{"compound": "LiCuGa2Se4", "space_group": "I-42m", "system": "-0.5% uniaxial strain along [100]", "method": "BEEF-vdW", "calculated smallest direct gap [eV]": 0.457}
{"compound": "3R-WS2", "space_group": "R3m", "system": "+1.5% shear deformation between [1-100] and [11-20]", "method": "mTASK", "calculated smallest direct gap [eV]": 2.064, "experiment": "unstrained WS2 (3R, R3m): smallest direct gap = 2.06 eV (77 K, A exciton transition energy, exciton binding not added)"}
{"compound": "HgZn2S3", "space_group": "P63mc", "method": "GGA-PBEsol", "calculated smallest direct gap [eV]": 0.703}
{"compound": "WMo2S4Te2", "space_group": "Cm", "system": "-1% uniaxial strain along [010]", "method": "AK13", "calculated smallest direct gap [eV]": 1.416}